Calculations on amorphous Al0.7Sr0.3Ox with r2SCAN+rVV10 (remark: a learned potential made the glass) yield a volumetric mass density of 3.541 g/cm³, a modulus of elasticity in tension of 100 GPa, a mean cationic coordination number ⟨CN⟩ of 5.05, an average bond length of 2.115 Å and a formation energy of -3.26 eV atom⁻¹. Calculations on amorphous Ta0.54Nb0.21Zr0.15Hf0.1Ox with r²SCAN (remark: a learned potential made the glass) yield a DC dielectric constant of 21.4.